{"formula": "AuCu2Zn", "sg": "Pmm2, no. 25", "case": "indium at the zinc position, site fraction 1/8", "xc": "vdW-DF2", "average DOS within approximately ±0.4 eV of the Fermi level [states/eV per atom]": 0.286}
{"formula": "Ta2CN", "sg": "P-6m2, no. 187", "xc": "revTPSS", "average DOS within approximately ±0.4 eV of the Fermi level [states/eV per atom]": 0.509}
{"formula": "Ru2InSn", "sg": "P4/mmm", "case": "neutral Sn vacancy, 32-atom cell", "xc": "r2SCAN meta-GGA", "average DOS within approximately ±0.4 eV of the Fermi level [states/eV per atom]": 0.885}
{"formula": "fluorite-type PtSn2", "xc": "DFT-LDA", "average DOS within approximately ±0.4 eV of the Fermi level [states/eV per atom]": 0.378}
{"formula": "CaMg3La2Pt4", "sg": "C222, no. 21", "xc": "DFT (PBEsol)", "average DOS within approximately ±0.4 eV of the Fermi level [states/eV per atom]": 0.521, "Voigt–Reuss–Hill shear modulus [GPa]": 18.13, "isotropic Young's modulus in the Voigt–Reuss–Hill (VRH) scheme [GPa]": 50.77, "largest normal-mode wavenumber at the simulation cell's Brillouin-zone center [cm⁻¹]": 342.9, "formation energy referenced to the I4/mmm phases of Mg2LaPt2 and Ca2LaPt2 [meV atom⁻¹]": 7.039, "polycrystalline Poisson's ratio ν (Hill average)": 0.400}
{"formula": "CsPd2F5", "sg": "C2/c", "case": "neutral H interstitial, 32-atom cell", "xc": "rev-vdW-DF2", "average DOS within approximately ±0.4 eV of the Fermi level [states/eV per atom]": 0.333}
{"formula": "cubic rhenium trioxide", "case": "hydrogen at the oxygen position, site fraction 1/24", "xc": "HSE06 hybrid DFT", "average DOS within approximately ±0.4 eV of the Fermi level [states/eV per atom]": 0.193}
{"formula": "Ca2LaIn9", "sg": "P4/mmm, no. 123", "case": "mercury at the indium position (site 4 of 4), site fraction 1/18", "xc": "vdW-DF-C09", "average DOS within approximately ±0.4 eV of the Fermi level [states/eV per atom]": 0.506}
{"formula": "SrPd4Bi2", "sg": "I4/mcm, no. 140", "case": "neutral interstitial hydrogen atom, 28 atoms/cell", "xc": "AM05", "average DOS within approximately ±0.4 eV of the Fermi level [states/eV per atom]": 0.466}
{"formula": "infinite-layer SrCuO2", "case": "tungsten at the copper position, site fraction 1/8", "xc": "r2SCAN meta-GGA", "average DOS within approximately ±0.4 eV of the Fermi level [states/eV per atom]": 0.176}
{"formula": "Co3Pd5Ni2", "sg": "P3m1, no. 156", "case": "silver at the nickel position (site 1 of 2), doped with 25% silver", "xc": "HSE06 hybrid DFT", "remark": "doubtful: the cell isn't fully relaxed", "average DOS within approximately ±0.4 eV of the Fermi level [states/eV per atom]": 0.475, "degree of spin polarisation around EF [%]": -49.00, "total magnetization of the cell [Bohr magnetons]": 17.8, "largest local magnetic moment (spin contribution) [Bohr magnetons]": 2.351}
{"formula": "Y4P3Se", "sg": "I4/mmm", "case": "neutral P interstitial, 32-atom cell", "xc": "r2SCAN+SOC", "average DOS within approximately ±0.4 eV of the Fermi level [states/eV per atom]": 0.239}
{"formula": "TaNbCAs", "sg": "P63mc, no. 186", "case": "titanium at the tantalum position, site fraction 1/8", "xc": "HSE12", "average DOS within approximately ±0.4 eV of the Fermi level [states/eV per atom]": 0.243}
{"formula": "Sc4SbS2", "sg": "Cmcm, no. 63", "xc": "TPSS", "average DOS within approximately ±0.4 eV of the Fermi level [states/eV per atom]": 0.589}
{"formula": "Ti5RhSb2", "sg": "I4/mcm, no. 140", "xc": "r2SCAN+SOC", "average DOS within approximately ±0.4 eV of the Fermi level [states/eV per atom]": 1.146}
{"formula": "BaMgPt2Al", "sg": "I-4m2, no. 119", "case": "palladium at the platinum position, site fraction 1/10", "xc": "DFT (PBEsol)", "average DOS within approximately ±0.4 eV of the Fermi level [states/eV per atom]": 0.448}
{"formula": "MgLa2Pt3Sn4", "sg": "P-4m2", "xc": "r2SCAN meta-GGA", "average DOS within approximately ±0.4 eV of the Fermi level [states/eV per atom]": 0.373}
{"formula": "Ta2PdS6", "sg": "C2/m", "case": "Se substituting for S (site 2 of 3), 1 in 18", "xc": "HSE06+D3(BJ)", "remark": "doubtful: the average over energy may be far from the value at the Fermi level itself, and can even change the other way", "average DOS within approximately ±0.4 eV of the Fermi level [states/eV per atom]": 0.045}
{"formula": "Mg3Sc9O2", "sg": "P-3m1, no. 164", "case": "cadmium at the magnesium position (site 2 of 2), site fraction 1/6", "xc": "r2SCAN+SOC", "average DOS within approximately ±0.4 eV of the Fermi level [states/eV per atom]": 0.863}
{"formula": "ScCoH3", "sg": "Cmcm, no. 63", "case": "neutral interstitial hydrogen, 40 atoms/cell", "xc": "DFT (PBEsol)", "average DOS within approximately ±0.4 eV of the Fermi level [states/eV per atom]": 0.300, "degree of spin polarisation around EF [%]": 3.02, "total magnetization of the cell [Bohr magnetons]": 0.699, "largest local magnetic moment (spin contribution) [Bohr magnetons]": 0.315}
{"formula": "La2RuCo3", "sg": "P63/mmc, no. 194", "case": "silver at the ruthenium position, site fraction 1/6", "xc": "r2SCAN meta-GGA", "average DOS within approximately ±0.4 eV of the Fermi level [states/eV per atom]": 1.275}
{"formula": "TaN", "sg": "P-62m", "case": "Ru substituting for Ta (6-fold site), 1 in 18", "xc": "r2SCAN-L", "average DOS within approximately ±0.4 eV of the Fermi level [states/eV per atom]": 0.175}
{"formula": "Nb2C (diniobium carbide)", "sg": "P-3m1, no. 164", "xc": "DFT (PBEsol)", "average DOS within approximately ±0.4 eV of the Fermi level [states/eV per atom]": 0.518}
{"formula": "Cu7In", "sg": "Fm-3m, no. 225", "case": "lithium at the copper position (next to 10 Cu and 2 In), site fraction 1/28", "xc": "DFT (PBEsol)", "average DOS within approximately ±0.4 eV of the Fermi level [states/eV per atom]": 0.275}
{"formula": "Zr2CoGe2", "sg": "C2/m, no. 12", "xc": "r2SCAN meta-GGA", "average DOS within approximately ±0.4 eV of the Fermi level [states/eV per atom]": 0.641}
{"formula": "Ba4Cu3O6Se", "sg": "Im-3m, no. 229", "case": "neutral selenium antisite on the copper site, 28 atoms/cell", "xc": "HSE06 hybrid DFT", "average DOS within approximately ±0.4 eV of the Fermi level [states/eV per atom]": 0.131}
{"formula": "Hf2Zr4Pt3AuNi2Al6", "sg": "Cm, no. 8", "xc": "r2SCAN meta-GGA", "average DOS within approximately ±0.4 eV of the Fermi level [states/eV per atom]": 0.409}
{"formula": "TaNbMoP3", "sg": "Amm2, no. 38", "case": "neutral phosphorus vacancy (next to 2 Nb and 4 Ta), 30 atoms/cell", "xc": "r2SCAN meta-GGA", "average DOS within approximately ±0.4 eV of the Fermi level [states/eV per atom]": 0.391}
{"formula": "AsP3", "sg": "R3m, no. 160", "case": "neutral phosphorus vacancy (site 3 of 3), 64 atoms/cell", "xc": "rVV10", "average DOS within approximately ±0.4 eV of the Fermi level [states/eV per atom]": 0.162}
{"formula": "KHg4BiAs2", "sg": "P4mm", "xc": "MGGAC", "average DOS within approximately ±0.4 eV of the Fermi level [states/eV per atom]": 0.301}
{"formula": "Zr2Ti3NbN6", "sg": "P3m1, no. 156", "case": "bismuth at the zirconium position (site 1 of 2), site fraction 1/8", "xc": "HSE06 hybrid DFT", "average DOS within approximately ±0.4 eV of the Fermi level [states/eV per atom]": 0.293}
{"formula": "TiFe3C", "sg": "Pm-3m, no. 221", "case": "neutral titanium antisite on the iron site, 35 atoms/cell", "xc": "HSE12s", "average DOS within approximately ±0.4 eV of the Fermi level [states/eV per atom]": 0.060}